isolated Ga⁰–Y⁰ atom pair, energetically lowest electronic state obtained by scalar-relativistic r2SCAN => energy of the next electron configuration found above the lowest (1.2 Å apart) 0.73 eV, energy of the next electron configuration found above the lowest (1.3 Å apart) 0.83 eV, energy of the next electron configuration found above the lowest (1.4 Å apart) 0.80 eV, energy of the next electron configuration found above the lowest (1.5 Å apart) 0.68 eV, energy of the next electron configuration found above the lowest (1.6 Å apart) 0.51 eV, energy of the next electron configuration found above the lowest (1.8 Å apart) 0.09 eV